{"formula": "Ba3SiO", "sg": "Imma, #74", "case": "(121)-oriented surface, terminated by 2 Ba, with Ba beneath, from the bulk band edges", "xc": "DFT-HSE06", "remark": "The ionisation energy lies outside the usual range, so it may be wrong", "E_vac − E_CBM [eV]": 1.2}
{"formula": "pyrite-type CdS2", "sg": "Pa-3", "case": "N on S's site, in the growth that favours it most", "xc": "r2SCAN with HSE06 band edges", "remark": "further charges may be stable", "defect formation enthalpy with the Fermi energy at midgap [eV]": 3.09}
{"formula": "HgCs", "sg": "P-1, #2", "case": "(010)-oriented surface, Cs-terminated, with Hg beneath", "xc": "DFT-r2SCAN", "mean in-plane tensile surface stress [N/m]": 0.2}
{"formula": "Cu3Sb0.75Fe0.25S4", "sg": "I-42m", "case": "random alloy", "xc": "DFT-r2SCAN", "ΔE_mix [meV atom⁻¹]": -1.0, "symmetric Margules parameter W [eV per shared site]": -0.042, "net spin magnetization [μB per atom]": 0.10, "density ρ [g cm⁻³]": 4.66, "V/V_Vegard − 1 [%]": -0.1}
{"formula": "Zn2CdMg2Te5", "sg": "I-4m2, #119", "case": "lithium replacing cadmium (Li_Cd), in the growth that favours it most", "xc": "r2SCAN+rVV10 with HSE06 band edges", "remark": "further charges may be stable", "defect formation enthalpy with the Fermi energy at midgap [eV]": 0.05}
{"formula": "GaInZnO4", "sg": "R3m, #160", "case": "interstitial chromium atom (Cr_i)", "xc": "r2SCAN with HSE06 band edges", "remark": "further charges may be stable", "number of unpaired electrons (q = +3)": 3}
{"formula": "RuSrO3", "sg": "C222_1, #20", "case": "(110)-oriented surface, Sr-terminated, with O beneath", "xc": "DFT-r2SCAN", "site-projected magnetic moment of the outermost Ru atoms [μB]": 0.75}
{"formula": "CrLa2N4", "sg": "Pnma, #62", "case": "(101)-oriented surface, terminated by 2 N, with La beneath", "xc": "DFT-r2SCAN", "computed band gap energy at the crystal face [eV]": 1.22}
{"formula": "BeZnSi2As4", "sg": "I-4", "case": "Pr on Zn's site", "xc": "r2SCAN with HSE06 band edges", "number of unpaired electrons outside 4f shells in charge state +1": 0.00, "number of unpaired electrons outside 4f shells in charge state 0": 1, "number of unpaired electrons outside 4f shells in charge state -1": 0.00}
{"formula": "β-Si3N4", "case": "gallium replacing silicon (Ga_Si), in the growth that favours it most", "xc": "r2SCAN with HSE06 band edges", "remark": "further charges may be stable", "formation energy at the VBM for charge state 0 [eV]": 2.37, "formation energy at the VBM for charge state -1 [eV]": 3.26}
{"formula": "orthorhombic Sb2S3", "case": "chromium replacing antimony (Cr_Sb), site 4c at 0.35 0.25 0.96", "xc": "r2SCAN+rVV10 with HSE06 band edges", "FWHM at 300 K of the luminescence from hole capture by a centre of charge -1 [eV]": 0.41}
{"formula": "HoAsO4", "sg": "I4_1/amd, #141", "case": "interstitial hydrogen atom (H_i)", "xc": "r2SCAN with HSE06 band edges", "FWHM at 300 K of the luminescence from hole capture by a centre of charge -1 [eV]": 0.74}
{"formula": "Ag2ZnIn2S5", "sg": "Cm", "case": "(010) surface, ending in Ag2ZnIn2S5 over Ag2ZnIn2S5, from the bulk band edges", "xc": "DFT-r2SCAN", "ionization potential [eV]": 5.5}
{"formula": "B1 YN", "case": "nitrogen vacancy migration, ion charge: -3, path: the easiest", "xc": "r2SCAN on a learned potential's paths", "migration energy barrier [eV]": 2.58}
{"formula": "W3TiN4", "sg": "Pm-3m, #221", "case": "(310)-oriented surface, terminated by a half layer of W2N2, with TiWN2 beneath", "xc": "DFT-r2SCAN", "work function φ [eV]": 4.8}
{"formula": "ordered In0.5Al0.5P", "sg": "P-4m2, #115", "case": "carbon replacing phosphorus (C_P)", "xc": "r2SCAN with HSE06 band edges", "acceptor level (1−/0) above E_v [eV]": 0.06, "acceptor level (1−/0) below E_c [eV]": 2.21}
{"formula": "Pu3TeBr7", "sg": "P3m1, #156", "xc": "r2SCAN+rVV10", "E_exfol [meV/Å^2]": 9.8, "exfoliation energy per atom [meV atom⁻¹]": 57, "exfoliation energy relative to a lower-energy bulk stacking [meV/Å^2]": 10.4}
{"formula": "CaAlO4B", "sg": "Ccc2, #37", "case": "(110)-oriented surface, Ca-terminated, with O and B beneath", "xc": "DFT-r2SCAN", "γ_surf [J/m^2]": 0.7}
{"formula": "Rb2NaAl6F21", "sg": "C2", "case": "Al on Na's site", "xc": "DFT-HSE06", "remark": "further charges may be stable; By its imaginary polar vibration the perfect crystal would distort at 0 K, and these numbers are for the undistorted form", "transition level (0/2+) above E_v [eV]": 7.46, "transition level (0/2+) below E_c [eV]": 2.11}
{"formula": "AgCaSbTe3", "sg": "P2_1/m, #11", "case": "silver vacancy (V_Ag), in the growth that favours it most", "xc": "r2SCAN+rVV10 with HSE06 band edges", "formation energy at the VBM for charge state 0 [eV]": 0.78, "formation energy at the VBM for charge state -1 [eV]": 0.79}
{"formula": "Ba2MgUO6", "sg": "Fm-3m", "case": "(111) surface, ending in half a plane of Mg over BaO3, from the bulk band edges", "xc": "DFT-r2SCAN", "E_vac − E_CBM [eV]": 2.2}
{"formula": "T2-Al2MgC2", "sg": "P-3m1, #164", "case": "(10-10)-oriented surface, terminated by a half layer of Mg, with AlC beneath, from the bulk band edges", "xc": "DFT-r2SCAN", "ionization potential [eV]": 3.4}
{"formula": "VHfTe4", "sg": "P2/m, #10", "xc": "r2SCAN+rVV10", "DOS(E_F) (with SOC) [per eV per atom]": 0.34}
{"formula": "ordered Cd0.25Zn0.75Te", "sg": "P-43m, #215", "case": "zinc self-interstitial (Zn_i), in the growth that favours it most", "xc": "r2SCAN+rVV10 with HSE06 band edges", "formation energy at the VBM for charge state +2 [eV]": 0.01, "formation energy at the VBM for charge state +1 [eV]": 1.17, "formation energy at the VBM for charge state 0 [eV]": 2.63, "formation energy at the VBM for charge state -1 [eV]": 5.15, "formation energy at the VBM for charge state -2 [eV]": 7.52}